{"formula": "B20 NiSi (001)", "case": "thickness t = 4.5 Å", "observed": "NiSi (Pnma): work function 4.82 eV", "xc": "DFT-PBEsol", "WF [eV]": 4.75}